First-principles data

Formula & Symmetry & Case & lab value & Theory & Remark & Result \\
\hline
(0001)-oriented α-Al$_2$O$_3$ with a hydroxylated surface (15.3 bridging OH sites/nm²) & - & those unreacted O-H bonds that were held in place (12 per cell) around the step O-H* + O-MoF5* → (O)2MoF4* + HF (earlier: MoF6 binds at O-H and loses F as HF), cell covering 1.4 square nanometres & - & finite-field PBEsol & not checked against measurements; each bond is taken as a local mode & total IR intensity of their stretching modes before the reaction step (electric field normal to the surface) 77 km/mol \\
gallium arsenide (GaAs) & - & N substituting for As neighboring interstitial H (N$_\text{As}$–H$_\text{i}$), spin state with total moment 1 μB for defect charge 0 and 0 μB for defect charge -1, metastable form of the defect at charge -1 & - & HSE06 hybrid DFT & - & ΔQ in the one-dimensional configuration coordinate diagram (0/-1) 3.29 amu^½ Å; max. atomic displacement, 0/-1 0.33 Å \\
an O vacancy with added F near the interface of amorphous La2O3 on amorphous SiO2 & - & 2.4 Å into the amorphous La2O3 from interface 1 & - & HSE06 hybrid DFT & one site in one model; the glass itself may hold the carrier; includes a wider rearrangement of the stack; this method missed its lab check & E$_t$ − E$_v$ (0/-1), a-La$_2$O$_3$ 4.30 eV \\
amorphous GeS2 & - & one HCl molecule & - & r2SCAN on r2SCAN+rVV10 geometries & not checked against measurements; a learned potential made the glass; for the intact gas, which may also react with the glass & solution energy at the most stable site (relative to the free gas, negative if bound, median of 5 cells) -0.20 eV \\
encounter complex in the gas-phase silyl-transfer reaction between IrCl3 and SiHCl3 yielding Ir(SiCl3)Cl2 and HCl & - & triplet & - & ωB97X-D3(BJ) & - & ΔS(298 K, 1 bar) relative to separated reactants -176.2 J/(mol K); internuclear distance R(Ir–H) of the additional bond between the two reactant fragments 1.61 Å; Mayer bond order of the extra iridium–hydrogen bond connecting the two reactant fragments 0.63; sum of Hirshfeld charges on the atoms of the first reactant -0.05 e; net spin population on the first reactant fragment 2.02 \\
3C-SiC & F-43m & B on C's site, net spin 1 μB at charge 0 and 0 μB at charge -1 & SiC (3C, F-43m): defect level above the valence band = 0.735 eV (for B, 300 K, acceptor), defect level above the valence band = 0.3 eV (for B, acceptor, shallow boron level) & DD-r2SCAN & - & (0/1-) acceptor level above the valence band 0.82 eV; (0/1-) acceptor level below the conduction band 1.78 eV \\
wurtzite GaN & P63mc & Cr on Ga's site, neutral, 3 unpaired electrons & - & r2SCAN meta-GGA & - & d$_{NN}$(Cr–N) 1.96 Å; spring constant for stretching between chromium and the closest nitrogen atom 9.6 eV/Å²; Cr–N distance to the 2nd nearest N atom 1.97 Å; bond-stretching force constant between chromium and its 2nd closest nitrogen atom 8.7 eV/Å²; chromium–nitrogen separation for the 3rd to 4th closest neighbouring nitrogen atoms 1.97 Å; Cr–N stretching force constant for the 3rd to 4th nearest N atoms 7.3 eV/Å² \\
a-GeSe & - & reaction Ge-Ge + H2O → Ge-OH + H-Ge of one molecule with one Ge-Ge bond, average of 3 typical bonds & - & rev-vdW-DF2 on r2SCAN+rVV10 geometries & the same calculation in r2SCAN+rVV10 missed its lab check on reaction energies; a learned potential made the glass; many such bonds gave no path; at some sites the attacked bond doesn't fully break; at some sites it includes a lasting rearrangement of the glass & reaction energy ΔE referenced to the isolated molecule and the bare glass, negative if favorable 0.94 eV \\
clean (2×2) adatom-reconstructed Si(111) surface, with rest atoms, after uptake of 2.6 I atoms/nm² & - & simulation cell with a 1.53 nm² cross-section parallel to the surface & - & r2SCAN+rVV10 & a rebuilt layer, which a real surface needn't reach; from a provisional projection & mean ICOHP of the intact Si–Si back bonds before modification, for surface Si bonded to 1 I of the added atoms -4.80 eV; mean ICOHP of the intact Si–Si back bonds after modification, for surface Si bonded to 1 added I -4.87 eV \\
reaction RhCp(CO)2* → Rh(CO)2* + (Cp)* on Rh(111) precovered with 5.7 CO per nm² & - & 1.57 nm² of surface per periodic cell & - & RPBE//rev-vdW-DF2 & DFT didn't follow the whole path & activation energy (E$_a$) relative to the adsorbed reactant state 0.93 eV; transition-state energy relative to the gas-phase reactant -0.18 eV \\
InSb (F-43m) at a substitutional Sn doping level of 4.5×10²⁰ cm⁻³ (In-site dopant fraction x = 3.12%) & - & non-SOC calculation, ordered array of charge-neutral dopants, undoped r2SCAN+rVV10 cell parameters & - & r2SCAN meta-GGA & not checked against measurements & Fermi energy measured from the bottom of the conduction band for rigid filling of the undoped host bands with as many electrons 0.942 eV; N(E$_F$) of the undoped host with rigid bands filled to the same electron concentration 2.6e+21 per eV per cm³ \\
amorphous SiO$_2$ slab bearing 4.1 OH per square nanometer of surface & - & band of the bend of OH bonded to Si (mixed with the Si-O stretch of OH bonded to Si; the lower in wavenumber of 2 such; one mode per cell) at the reacting site before the step O-H* + O-SiH3* → (O)2SiH2* + H2 (earlier: SiH3(NiPr2) binds at O-H and loses NiPr2 as HNiPr2), cell covering 1.5 square nanometres & - & rev-vdW-DF2 & not checked against measurements; one small patch, and a learned potential made the glass & surface-normal component of the infrared intensity per cell 160 km/mol \\
gaseous La(NH2)(OiPr)2 & - & name: amidodiisopropoxolanthanum & - & binary-encounter-Bethe (BEB) theory on Hartree-Fock orbitals with an ωB97M-V threshold & not checked against measurements & total electron-impact ionization cross section at 10 eV 0.310 Å²; total electron-impact ionization cross section at 12 eV 1.10 Å²; total electron-impact ionization cross section at 15 eV 3.40 Å²; total electron-impact ionization cross section at 20 eV 9.03 Å²; total electron-impact ionization cross section at 30 eV 17.4 Å²; total electron-impact ionization cross section at 50 eV 24.9 Å² \\
Ru atom dissolved interstitially in amorphous MgAl$_2$O$_4$ & - & net charge 0, mean of the cells & - & r2SCAN meta-GGA & a learned potential made the glass & q$_{Bader}$(Ru) at the starting point of migration -0.27 e; total spin moment at the initial state (IS) of the hop 0.0 μ_B; distance between Ru and the closest neighboring atom in the initial configuration for migration 2.10 Å; glass strain energy at the initial minimum of the migration path 1.67 eV \\
amorphous oxide of In and Ga in the atomic ratio 2:1 & - & O atom (bonded to 4 In at 2.07 to 2.44 Å), sample 8, generated by quenching, no defect introduced & - & HSE06 on r2SCAN geometries & such values missed their lab check; a learned potential made the glass & C_Q (e²qQ/h) of ¹⁷O -0.86 MHz \\
single tungsten adatom on the (0001) surface of ruthenium with quarter-monolayer oxygen coverage & - & - & - & DFT (PBEsol) & not checked against measurements; the adatom is metastable, as it's lower once it enters or rearranges the surface; it may sink or react before it hops; the added element's arrangement is assumed & lowest-barrier direction's hop activation energy 1.336 eV \\
gaseous NbCl4(OiPr) & - & name: tetrachloro(isopropoxo)niobium & - & ωB97X-D3(BJ) & - & Hirshfeld charge q(Nb) 0.78 e; least positive Hirshfeld partial charge among the chlorine atoms -0.24 e; Hirshfeld charge of the most positive chlorine atom -0.16 e; Hirshfeld charge of the isopropoxy group -0.03 e \\
amorphous Al$_2$O$_3$ with an amorphous HfO$_2$ overlayer & - & O atom (bonded to 3 Hf at 2.04 to 2.16 Å; 5.1 Å from the defect's centre; 5.8 Å into the amorphous HfO2 from the other interface) at an O vacancy (charge -2; spin moment 2 μB; 5.1 Å into the amorphous HfO2 from the interface) in a stack & - & PBEsol ΔSCF on HSE06 geometries & atoms' shifts narrowly missed their lab check; one small model of the interface; the mean of any spin-split line; includes a wider rearrangement of the stack & O 1s chemical shift from the average binding energy in the bulk-like region of the amorphous HfO$_2$ in the absence of the defect -0.65 eV \\
pristine titanium (0001) substrate & - & C atom (in C5H7O; bonded to H and 2 C, and to Ti of the surface) of reacted acetylacetone (enol) (split into C5H7O (on Ti), O (on Ti) and H (on Ti)), surface coverage 0.84 nm⁻² & - & PBEsol ΔSCF on r2SCAN+rVV10 geometries & not checked against measurements; other products may be lower & core-level C 1s binding-energy shift (relative to C bonded to H and 2 C in gaseous Hacac, after adding the adsorbate-free surface's work function) -1.68 eV \\
4H-SiC (space group P6₃mc) with 1.56% of the C atoms replaced by Pb (7.6×10²⁰ cm⁻³) & - & neutral dopants periodically arranged on hexagonal sites (4 Si neighbors, symmetry 3m), undoped lattice constants from r2SCAN, SOC omitted & - & LAK on r2SCAN geometries & not checked against measurements; another form is close in energy, and other methods may prefer it & calculated average in-gap impurity band energy relative to the VBM 1.04 eV; calculated lower edge of the impurity band (IB) in the bandgap relative to E$_V$ 0.84 eV; calculated upper edge of the in-gap impurity band relative to the VBM 1.35 eV; electron occupancy of the impurity band in the bandgap 100 %; Pb character of the in-gap impurity band 32 %; total projected weight of the in-gap impurity states on Pb's neighbors 22 % \\
TS geometry for migration of atomic nitrogen into the TaSi$_2$(10$\bar{1}$2) surface terminated by Si & - & 4.9 nitrogen adatoms per square nanometer (5 per cell), all left on the surface but the most weakly bound, which is between its best surface site and its best buried site no deeper than 2.15 Å & - & rev-vdW-DF2 & - & height h of N above the top atoms of the bare surface -0.04 Å; shortest d(N–Si) 1.74 Å; shortest d(N–Ta) 1.88 Å; shortest distance from this nitrogen atom to another nitrogen atom of the layer 2.60 Å; net Bader charge of N -1.46 e \\
gaseous Hf(NMe2)3(OAc) & - & name: (acetato)tris(dimethylamido)hafnium & - & binary-encounter-Bethe (BEB) theory on Hartree-Fock orbitals with an ωB97M-V threshold & not checked against measurements & total electron-impact ionization cross section at 50 eV 31.1 Å²; total electron-impact ionization cross section at 70 eV 33.6 Å²; total electron-impact ionization cross section at 100 eV 33.3 Å²; total electron-impact ionization cross section at 200 eV 27.0 Å²; total electron-impact ionization cross section at 500 eV 16.1 Å²; total electron-impact ionization cross section at 1000 eV 9.82 Å² \\
amorphous phase of In-Ga-Zn-O with 1:1:2 cation stoichiometry & - & O atom (bonded to 1 In and 2 Ga; 3.51 Å from the defect) at an O vacancy (charge +2; the missing O was bonded to 1 Ga and 2 Zn; nearest metals Zn at 2.4 Å, Zn at 2.5 Å, Ga at 3.0 Å, Zn at 3.1 Å and Ga at 3.3 Å) & - & r2SCAN meta-GGA & such values missed their lab check; a learned potential made the glass & C_Q (e²qQ/h) of ¹⁷O 5.51 MHz; electric-field-gradient (EFG) asymmetry η 0.17 \\
m-hafnia & - & Sr substituting for Hf neighboring Ta substituting for Hf (SrHf–TaHf), charge -2, spin 1/2, about C1 symmetry, nucleus: O with 3 Hf at 2.06 to 2.33 Å and 1 Ta at 2.29 Å, 2.29 Å from the atom with the most spin & - & HSE06 hybrid DFT & the sign means little, as η is near 1 & ¹⁷O C$_Q$ 1.23 MHz; EFG asymmetry (V$_{xx}$ − V$_{yy}$)/V$_{zz}$ 0.97 \\